Simulation summary

a-InGaZnO4 at a low density of 5.53 g/cm³, O atom (bonded to 1 In and 3 Zn; 3.48 Å from the defect) at an O vacancy holding two H (charge +2; as one H on metal and a hydroxyl; the missing O was bonded to 1 Ga and 2 Zn; nearest metals Ga at 2.1 Å, Zn at 2.2 Å, Zn at 2.5 Å, Zn at 3.3 Å and Ga at 3.9 Å); HSE06 on r2SCAN geometries (remark: such values missed their lab check; a learned potential made the glass); quadrupole coupling C_Q of ¹⁷O: 1.76 MHz